{"compound": "ordered MgAsS₂Br₀.₅Cl₀.₅", "space_group": "No. 8", "method": "DFT (r2SCAN)", "average distance from the As site to the atoms in its nearest-neighbour shell [angstrom]": 2.521}
{"compound": "YInGaAlAs₄", "space_group": "No. 6", "method": "DFT (r2SCAN)", "average distance from the As site to the atoms in its nearest-neighbour shell [angstrom]": 2.561}
{"compound": "Sn₂HfGeAs₄", "space_group": "No. 8", "method": "hybrid DFT (HSE06)", "average distance from the As site to the atoms in its nearest-neighbour shell [angstrom]": 2.608}
{"compound": "In₂AlBAs₄", "space_group": "No. 38", "system": "constrained to the In₂AlBP₄ lattice", "method": "DFT (r2SCAN)", "remark": "doubtful: the result may have an error that comes from the set-up or the analysis", "average distance from the As site to the atoms in its nearest-neighbour shell [angstrom]": 2.268}
{"compound": "magnesium silicon arsenide", "space_group": "No. 8", "method": "DFT (r2SCAN)", "average distance from the As site to the atoms in its nearest-neighbour shell [angstrom]": 2.386}
{"compound": "In₂AlAs₃", "space_group": "No. 8", "method": "DFT (PBEsol)", "average distance from the As site to the atoms in its nearest-neighbour shell [angstrom]": 2.980}
{"compound": "BaAs", "space_group": "C2/m", "method": "DFT (PBEsol)", "average distance from the As site to the atoms in its nearest-neighbour shell [angstrom]": 2.490}
{"compound": "InAl₂NAs₂", "space_group": "No. 8", "method": "DFT (r2SCAN)", "average distance from the As site to the atoms in its nearest-neighbour shell [angstrom]": 2.754}